{"formula": "amorphous InGaZnO4 with 6.9 OH per nm²", "case": "band of the bend of OH bonded to two Zn (the lower in wavenumber of 2 such; one mode per cell) at the reacting site after the step O-H* + SiH3(NiPr2) → O-SiH3* + HNiPr2, 1.2 nm² cell", "xc": "r2SCAN+rVV10", "remark": "such values missed their lab check in r2SCAN+rVV10; one small patch, and a learned potential made the glass; the product may have lower forms; less sure, as it couples to atoms that were held", "harmonic wavenumber [cm-1]": 694, "harmonic wavenumber with D in place of H [cm-1]": 516}
{"formula": "transition state of the gas-phase protolysis Mo((CH3)3CN)2Cl2 + CH3OH → Mo((CH3)3CN)2(CH3O)Cl + HCl", "case": "singlet PES", "xc": "ωB97X-D3(BJ)", "H-Cl distance (forming bond) [Å]": 1.45, "H-Cl Mayer bond order (forming bond)": 0.66}